NiNbO₄ [C2/m, no. 12], (100) slab, 11.4 Å thick layer
functional: DFT-PBEsol
magnetic moment: 0.11 μ_B/atom

FeCo₃Pd₂ [P3m1, no. 156], (112̄0) slab, 7.8 Å thick layer
functional: vdW-DF2
magnetic moment: 1.43 μ_B/atom

Mn₂CoS₂O₄ [Cm, no. 8]
functional: rVV10
magnetic moment: 0.56 μ_B/atom

Cr₄Fe [C2/m, no. 12], (001) slab, 9.5 Å thick layer
functional: DFT-PBEsol
magnetic moment: 0.26 μ_B/atom

VCo₈ [I4/mmm, no. 139], (110) slab, 10.4 Å thick layer
functional: DFT-r2SCAN
remark: doubtful
magnetic moment: 1.35 μ_B/atom

Ag₂PbMnCl₆ [R3̄, no. 148]
functional: r2SCAN+rVV10
magnetic moment: 0.50 μ_B/atom

GdO2 [C2/m], (010) surface, 5.8 Å film
functional: DFT-r2SCAN
magnetic moment: 2.33 μ_B/atom

CoSi [Pnma]
functional: rMS-RPBEl
magnetic moment: 0.21 μ_B/atom

GdCuGa3 [I4mm], (100) surface, 8.2 Å film
functional: DFT-HSE06
magnetic moment: 1.42 μ_B/atom

VAlO₃ [P2₁/m, no. 11], (100) slab, 4.9 Å thick layer
functional: r2SCAN+D3(BJ)
remark: not the ground state
magnetic moment: 0.40 μ_B/atom

Hf₄Zr₄Ir₄Co₃Ni [P4̄3m, no. 215]
functional: DFT-PBEsol
remark: not the ground state
magnetic moment: 0.17 μ_B/atom

TiVO₄ [P2₁/m, no. 11], (010) slab, 7.3 Å thick layer
functional: DFT-HSE06
magnetic moment: 0.17 μ_B/atom